Computed values

non-crystalline InGaZnO4, In atom (bonded to 5 O; 3.98 Å from the defect) at an O vacancy (charge +2; the missing O was bonded to 2 In and 1 Zn; nearest metals Zn at 2.0 Å, In at 2.1 Å, In at 2.3 Å, Zn at 2.7 Å and Zn at 3.1 Å) by r2SCAN (remark: such values missed their lab check, which had only other elements; a learned potential made the glass) => ¹¹⁵In NQCC (C_Q) 334 MHz, electric field gradient asymmetry parameter 0.30